When MgBe₂S₃ (Cc) is calculated with r2SCAN+rVV10, the calculated smallest valence-to-conduction band separation at the same k-point is 3.77 eV.

When TlGaSi7Te12 (P1) (temperature: 300) is calculated with Boltzmann equation in r2SCAN, the lattice thermal conductivity (κ_xx + κ_yy + κ_zz)/3 at 300 K in r2SCAN is 0.35 W/m·K, the worst-direction phonon thermal conductivity k_ph at 300 K (Boltzmann transport, r2SCAN) is 0.31 W/m·K, the κ_L anisotropy (max/min) at 300 K from the r²SCAN phonon BTE is 1.28, the average phonon linewidth-to-frequency ratio at 300 K from the Boltzmann transport equation with r2SCAN is 2.24 % and the relative coherence contribution to the lattice thermal conductivity at 300 K (BTE, r2SCAN) is 18.57 %.

We ran r2SCAN on CaBi6S4 (R-3m) and found that its formation energy per atom is -0.59 eV atom⁻¹.

We ran r2SCAN+rVV10 on ordered Hg₀.₅Cd₀.₂₅Zn₀.₂₅Te (I-42m) (temperature: 300) and found that its κ_ph ∥ c (300 K, BTE, r2SCAN) is 0.72 W/m·K.

We ran r2SCAN+rVV10 on Cs₂Cd₃Te₄ (Ibam) (temperature: 300) and found that its lattice thermal conductivity along the most conductive direction at 300 K (BTE, r2SCAN) is 0.58 W/m·K, its isotopically pure average lattice thermal conductivity at 300 K (r2SCAN, BTE) is 0.53 W/m·K, its four-phonon contribution to the total scattering rate of heat-carrying phonons at 300 K (BTE, r2SCAN) is 14.7 %, its Λ_50 at 300 K (phonon BTE, r2SCAN) is 12.0 nm, its a-axis lattice thermal conductivity at 300 K (r2SCAN, phonon BTE) is 0.56 W/m·K and its phonon thermal conductivity along b at 300 K from r²SCAN Boltzmann transport calculations is 0.58 W/m·K.

We ran PBEsol on Sc₂InC (P6₃/mmc) and found that its bulk modulus B_0 is 90 GPa.

We ran r2SCAN+U on NiPtO₃ (C2/m) and found that its formation energy per atom is -0.80 eV atom⁻¹.

When CaSn₃S₄ (R3) is calculated with r2SCANh (remark: without LO-TO splitting), the highest phonon wavenumber at q = 0 (without LO–TO splitting) is 233 1/cm.